PBEsol ΔSCF on HSE06 geometries predicts that an O atom (bonded to 1 Si at 1.59 Å and 2 Hf at 2.13 to 2.47 Å; 1.0 Å into the amorphous SiO2 from the SiO2/HfO2 interface nearest the channel's upper face) in a stack of HfO2/SiO2 on Si(110) (remark: atoms' shifts narrowly missed their lab check; one small model of the interface) has a core-level O 1s binding-energy shift (relative to the mean line inside the amorphous SiO2 on the channel's upper face) of -0.83 eV, an initial-state part of the O 1s shift (relative to the mean line inside the amorphous SiO2 on the channel's upper face) of -0.32 eV and a final-state (screening) part of the O 1s shift (relative to the mean line inside the amorphous SiO2 on the channel's upper face) of -0.51 eV.
r2SCAN ΔSCF predicts that an O atom (neighbours In at 2.08 Å (which has 6 O), In at 2.17 Å (5 O), In at 2.18 Å (4 O); 2.82 Å from the defect) at an O vacancy (charge 0; the missing O was bonded to 3 In; nearest metals In at 1.9 Å, In at 1.9 Å, In at 2.0 Å, Ga at 3.5 Å and In at 3.8 Å) in a-In–Ga–Zn–O with cation ratio In:Ga:Zn = 3:1:1 (remark: not checked against measurements; a learned potential made the glass) has a core-level O 1s binding-energy shift (relative to its element's mean in the defect-free film) of -0.55 eV.
PBEsol ΔSCF on r2SCAN geometries gives a vacant oxygen site paired with an interstitial hydrogen atom in ordered Hf₀.₅Zr₀.₅O₂ (space group Pc) (polar orthorhombic phase, Hf and Zr in alternate (001) planes, charge +1, on the O site with 2 Hf at 2.04 to 2.14 Å and 1 Zr at 2.17 Å, atom: O with 2 Hf at 2.10 to 2.31 Å and 2 Zr at 2.17 to 2.23 Å, 2.4 Å from the defect) (remark: such values missed their lab check; the H fills the vacancy) a core-level O 1s binding-energy shift (relative to the same site in the perfect crystal) of 0.26 eV and a core-level O 1s binding-energy shift (relative to the mean over O's sites in the perfect crystal) of 0.49 eV.
r2SCAN ΔSCF gives an O atom (bonded to 1 Al at 1.81 Å and 2 Mo at 1.97 to 2.06 Å; 2.5 Å from the defect's centre; 1.3 Å outside the electrode's outer plane) at a Mo vacancy (0.3 Å outside the electrode's outer plane) in a stack of sandwich of non-crystalline Al₂O₃ between molybdenum (110) slabs enriched in oxygen by 6.2 atoms per nm² (remark: atoms' shifts narrowly missed their lab check; one small model of the interface; the stack has a lower, rebuilt form; the shift's zero is unsure by a few tenths of an eV) a core-level O 1s binding-energy shift (relative to the mean line 3 to 5.5 Å from the metal in the amorphous Al2O3 without the defect) of -1.83 eV.
PBEsol ΔSCF on HSE06 geometries gives an O atom (bonded to 3 In at 2.07 to 2.34 Å and 1 Hf at 2.23 Å; 0.9 Å into the amorphous In2O3 from the interface) in a stack of amorphous In₂O₃ with an amorphous HfO₂ overlayer (remark: atoms' shifts narrowly missed their lab check; one small model of the interface) a core-level O 1s binding-energy shift (relative to the mean line inside the amorphous In2O3) of 0.08 eV, an initial-state part of the O 1s shift (relative to the mean line inside the amorphous In2O3) of 0.04 eV and a final-state (screening) part of the O 1s shift (relative to the mean line inside the amorphous In2O3) of 0.04 eV.
PBEsol ΔSCF on HSE06 geometries gives an O atom (bonded to 2 Si at 1.64 Å with an angle of 158°; 3.9 Å from the defect's centre; 2.5 Å into the amorphous SiO2 from the interface) at a regular Si-Si bond with added H and OH (charge 0; 0.6 Å into the Si from the interface) in a stack of model 2 of the SiO₂/Si(001) interface (remark: atoms' shifts narrowly missed their lab check; one small model of the interface) a core-level O 1s binding-energy shift (relative to the mean line inside the amorphous SiO2 without the defect) of 0.22 eV, an initial-state part of the O 1s shift (relative to the mean line inside the amorphous SiO2 without the defect) of 0.56 eV and a final-state (screening) part of the O 1s shift (relative to the mean line inside the amorphous SiO2 without the defect) of -0.34 eV.
HSE06 ΔSCF on r2SCAN+rVV10 geometries gives an O atom (bonded to H and C; donating an H bond to F, donating an H bond to O) of intact adsorbed hexafluoroacetylacetone (enol) on fluorinated monoclinic HfO₂(1̄11) surface (18.3 F/nm²) (surface concentration Γ = 0.76 nm⁻²) (remark: not checked against measurements; the surface is metastable, as it has a lower form; a bond of the surface opens) a core-level O 1s binding-energy shift (relative to O bonded to H and C in gaseous Hhfac) of 0.17 eV.
LAK ΔSCF on r2SCAN geometries predicts that an O atom (neighbours Ga at 1.77 Å (which has 4 O), Zn at 1.96 Å (4 O), Zn at 1.97 Å (4 O); 2.96 Å from the defect) at an O vacancy holding one H (charge +1; as H on metal; the missing O was bonded to 2 Ga and 1 Zn; nearest metals Ga at 1.8 Å, Zn at 2.0 Å, Ga at 2.7 Å, Zn at 3.1 Å and Zn at 3.6 Å) in amorphous InGaZnO4 of low density (5.24 g/cm³) (remark: not checked against measurements; a learned potential made the glass; without the cell's charged background, about 0.2 eV higher per unit of positive charge) has a core-level O 1s binding-energy shift (relative to its element's mean in the defect-free film) of 0.28 eV.
r2SCAN ΔSCF predicts that a random atom in a-In–Ga–Zn–O with cation ratio In:Ga:Zn = 5:1:3 (pristine) (remark: not checked against measurements; a learned potential made the glass) has a core-level O 1s binding-energy shift (relative to its element's mean in the defect-free film, mean over the 3 sites where it's bonded to 2 In and 1 Ga) of 0.03 eV, a core-level O 1s binding-energy shift (relative to its element's mean in the defect-free film, mean over the 3 sites where it's bonded to 2 In, 1 Ga and 1 Zn) of 0.29 eV, a core-level O 1s binding-energy shift (relative to its element's mean in the defect-free film, mean over the 3 sites where it's bonded to 2 In and 1 Zn) of -0.62 eV, a core-level O 1s binding-energy shift (relative to its element's mean in the defect-free film, mean over the 7 sites where it's bonded to 2 In and 2 Zn) of 0.12 eV, a core-level O 1s binding-energy shift (relative to its element's mean in the defect-free film, mean over the 4 sites where it's bonded to 3 In) of -0.50 eV and a core-level O 1s binding-energy shift (relative to its element's mean in the defect-free film, mean over the 5 sites where it's bonded to 3 In and 1 Zn) of -0.03 eV.
HSE06 ΔSCF gives an O atom (bonded to 2 Zn at 1.94 to 2.11 Å and 2 In at 2.17 to 2.20 Å; 7.0 Å into the amorphous In3GaZn2O8 from the interface) in a stack of amorphous In₃GaZn₂O₈ with an amorphous Al₂O₃ overlayer (remark: atoms' shifts narrowly missed their lab check; one small model of the interface) a core-level O 1s binding-energy shift (relative to the mean line inside the amorphous In3GaZn2O8) of -0.17 eV.
LAK ΔSCF on r2SCAN geometries gives an O atom (bonded to 1 Si at 1.62 Å and 1 Ti at 1.84 Å with an angle of 133°; 2.0 Å into the amorphous SiO2 from the electrode's outer plane) in a stack of amorphous layers of HfO₂ and SiO₂ between TiN(001) contacts with 1.7 × 10¹⁴ cm⁻² of additional oxygen (remark: atoms' shifts narrowly missed their lab check; one small model of the interface; the shift's zero is unsure by a few tenths of an eV; includes this model's interface dipole) a core-level O 1s binding-energy shift (relative to the mean line 3 to 5.5 Å from the metal in the amorphous HfO2) of -1.06 eV.
HSE06 ΔSCF on r2SCAN geometries predicts that an O atom (neighbours Ga at 1.83 Å (which has 4 O), In at 2.16 Å (5 O), In at 2.30 Å (5 O), In at 2.55 Å (4 O); 2.75 Å from the defect) at an O vacancy holding one H (charge -1; as H on metal; the missing O was bonded to 2 In, 1 Ga and 1 Zn; nearest metals Ga at 1.8 Å, In at 1.9 Å, Zn at 2.6 Å, In at 3.0 Å and Ga at 3.6 Å) in a-In–Ga–Zn–O with cation ratio In:Ga:Zn = 1:3:2 (remark: not checked against measurements; a learned potential made the glass; it may ionize in a larger cell; metals trap two of the electrons, and in HSE06 such forms are almost never as stable as charge +1; without the cell's charged background, about 0.2 eV higher per unit of positive charge) has a core-level O 1s binding-energy shift (relative to its element's mean in the defect-free film) of 0.41 eV.